First-principles data

MoRhNi2 in P4/mmm, No. 123 | PET-OMat-S (machine-learned potential) | heat of formation -0.05 eV/atom
InOBr in Pmmn, No. 59 | PET-OMAD-S+D3(BJ) (machine-learned potential) | bulk modulus B 42 GPa
AgP2BiSe6, two-dimensional structure | PBEsol (remark: doubtful) | conduction band minimum below the vacuum level 4.27 eV
Zn5CrNi2O8 in P4/mmm, No. 123 | SevenNet-0 (machine-learned potential) (remark: without LO-TO splitting) | highest optical phonon frequency at Γ 433 cm⁻¹